DFT results

Compound & System & Method & Remark & Result \\
\hline
a-HfO$_{2}$ with a surface OH coverage of 6.7 per nm² & reaction O-H* + Si3H8 → O-SiH(SiH3)2* + H2, surface cell area 1.19 nm², p = 10 Pa & transition-state theory on optB88-vdW//r2SCAN+rVV10 & r2SCAN+rVV10 missed its lab check on sticking probabilities; one patch of a glass that a learned potential made & Arrhenius activation energy of the reaction from the adsorbed state (250 °C) 0.99 eV; log10 of the rate constant of the reaction from the adsorbed state in s⁻¹ (250 °C) 1.5; log10 of the reverse rate constant in s⁻¹ (250 °C) -5.7; log10 of the reaction probability per collision (250 °C) -8.1 \\
Ru(0001) (clean surface) & reaction HfCp2Me2 → C12H15Hf* + H* (by C-H scission; HfCp2Me2 = bis(cyclopentadienyl)dimethylhafnium) at a full inhibitor layer of 3-hexyne (bound by hexyne → C6H9* + ½ H2; 3.2 per nm²), surface cell area 1.57 nm², p = 10 Pa & transition-state theory on rev-vdW-DF2//r2SCAN+rVV10 & not checked against measurements; the inhibitors move aside, over an unknown barrier; with estimated vibrations & Arrhenius activation energy of the reaction from the adsorbed state (250 °C) 2.60 eV; log10 of the rate constant of the reaction from the adsorbed state in s⁻¹ (250 °C) -14.5; log10 of the reverse rate constant in s⁻¹ (250 °C) 3.5; log10 of the reaction probability per collision (250 °C) -27.8 \\
TiN(111), with a full layer of O in the places of the next N, and H on one O in three, carrying the product of O-H* + RuCpEt(CO)2 → O-RuEt(CO)2* + CpH & reaction RuEt(CO)2* + H2 → RuH(CO)2* + C2H6, 0.93 nm² cell, gas at 10 Pa & transition-state theory on rev-vdW-DF2//r2SCAN+rVV10 & not checked against measurements; a higher saddle may lie on the way; the precursor's own reaction is doubtful & Arrhenius activation energy of the reaction from the adsorbed state (250 °C) 1.26 eV; log10 of the rate constant of the reaction from the adsorbed state in s⁻¹ (250 °C) -1.4; log10 of the reverse rate constant in s⁻¹ (250 °C) 10.8; log10 of the reaction probability per collision (250 °C) -14.3 \\
a-Al$_{2}$O$_{3}$ with a surface OH coverage of 7.2 per nm² & reaction [C6H6N]* + WOCl4 → Cl* + [C6H6N]WOCl3 at a full inhibitor layer of aniline (bound by aniline + OH* → C6H6N* + H2O; 4.5 per nm²), less one molecule per cell,, surface cell area 1.11 nm², p = 10 Pa & transition-state theory on rev-vdW-DF2//r2SCAN+rVV10 & not checked against measurements; from a constrained structure, not a true saddle; one patch of a glass that a learned potential made; the slab has a lower form; with estimated vibrations & Arrhenius activation energy of the reaction from the adsorbed state (400 °C) 1.04 eV; log10 of the rate constant of the reaction from the adsorbed state in s⁻¹ (400 °C) 5.5; log10 of the reaction probability per collision (400 °C) -8.1 \\
Cu(111) (clean surface) & reaction [C2H3O2]* + CoCp(CO)2 → [C2H3O2]Co(C5H5)(CO)* + CO (CoCp(CO)2 = dicarbonyl(cyclopentadienyl)cobalt) at a full inhibitor layer of acetic acid (bound by AcOH → C2H3O2* + ½ H2; 6.7 per nm²), surface cell area 1.48 nm², p = 10 Pa & transition-state theory on rev-vdW-DF2//r2SCAN+rVV10 & not checked against measurements; its electronic state is in doubt; with estimated vibrations & Arrhenius activation energy of the reaction from the adsorbed state (250 °C) 1.75 eV; log10 of the rate constant of the reaction from the adsorbed state in s⁻¹ (250 °C) -4.3; log10 of the reverse rate constant in s⁻¹ (250 °C) 11.1; log10 of the reaction probability per collision (250 °C) -19.0 \\
a-SiO$_{2}$ with a surface OH coverage of 4.1 per nm² & reaction [C8H17O3P]H* + Ru(EtCp)2 → [C8H17O3P]Ru(EtCp)* + EtCpH (Ru(EtCp)2 = bis(ethylcyclopentadienyl)ruthenium) at a full inhibitor layer of octylphosphonic acid (bound by OctPO3H2 + OH* → PC8H18O3* + H2O; 4.1 per nm²), less one molecule per cell,, surface cell area 1.45 nm², p = 10 Pa & transition-state theory on r2SCAN+rVV10 & not checked against measurements; a higher saddle may lie on the way; from a constrained structure, not a true saddle; one patch of a glass that a learned potential made; the reference layer relaxed to a lower form; the slab has a lower form; with estimated vibrations & Arrhenius activation energy of the reaction from the adsorbed state (250 °C) 2.80 eV; log10 of the prefactor of the reaction from the adsorbed state in s⁻¹ (250 °C) 11.1; log10 of the rate constant of the reaction from the adsorbed state in s⁻¹ (250 °C) -15.9; log10 of the reverse rate constant in s⁻¹ (250 °C) 7.3 \\
Mo(110) (clean surface) & reaction Mo(CO)6 → Mo(CO)6* (between the inhibitors) at a full inhibitor layer of C6H6 (bound by C6H6 → C6H5* + ½ H2; 2.6 per nm²), surface cell area 1.54 nm², p = 10 Pa & transition-state theory on r2SCAN+rVV10 & not checked against measurements; from a constrained structure, not a true saddle; the inhibitors move aside, over an unknown barrier; the top is only an upper limit; the top may be a constrained point on the way into the layer; with estimated vibrations & Arrhenius activation energy of the reaction from the adsorbed state (250 °C) 0.67 eV; log10 of the prefactor of the reaction from the adsorbed state in s⁻¹ (250 °C) 9.4; log10 of the rate constant of the reaction from the adsorbed state in s⁻¹ (250 °C) 2.9; log10 of the reverse rate constant in s⁻¹ (250 °C) -15.7; log10 of the reaction probability per collision (250 °C) -9.2 \\
bare W(110) & reaction Hf(NEtMe)4 → C12H31HfN4* + H* (by C-H scission; Hf(NEtMe)4 = tetrakis(ethylmethylamido)hafnium) at a full inhibitor layer of aniline (bound by aniline → C6H6N* + ½ H2; 2.7 per nm²), less one molecule per cell,, 1.48 nm² cell, gas at 10 Pa & transition-state theory on rev-vdW-DF2//r2SCAN+rVV10 & not checked against measurements; an unconfirmed saddle; with estimated vibrations & Arrhenius activation energy of the reaction from the adsorbed state (250 °C) 0.35 eV; log10 of the rate constant of the reaction from the adsorbed state in s⁻¹ (250 °C) 6.1; log10 of the reverse rate constant in s⁻¹ (250 °C) 4.1; log10 of the reaction probability per collision (250 °C) -5.3 \\